When a nearest-neighbor Vac_C–Vac_Si pair in 3C-carborundum (3C polytype, charge +1, spin 3/2, about C3v symmetry, nucleus: C with 3 Si at 1.84 to 1.85 Å, with the most spin, mean of 3 alike) is calculated with HSE06 hybrid DFT (remark: a state with opposed spins is lower; not HSE06's ground state), the carbon-13 contact hyperfine coupling is 35.7 MHz, the axial component b of the carbon-13 hyperfine tensor (A∥ = a + 2b) is 21.4 MHz, the atomic spin population (Voronoi partitioning) is 0.771 electrons, the atomic s spin population ρs (PAW sphere) is 0.028 electrons and the Np↑ − Np↓ in the atom's PAW sphere is 0.363 electrons.

We ran HSE06 hybrid DFT on a nearest-neighbor O_C–Vac_C pair in cubic carbon (C) (space group Fd-3m) (charge -2, spin 1, about Cs symmetry, nucleus: C with 4 C at 1.53 to 1.55 Å, 2.43 Å from the atom with the most spin) and found that its carbon-13 contact hyperfine coupling is 14.9 MHz, its axial component b of the carbon-13 hyperfine tensor (A∥ = a + 2b) is 1.92 MHz, its atomic spin population (Voronoi partitioning) is 0.029 electrons, its atomic s spin population ρs (PAW sphere) is 0.004 electrons and its Np↑ − Np↓ in the atom's PAW sphere is 0.018 electrons.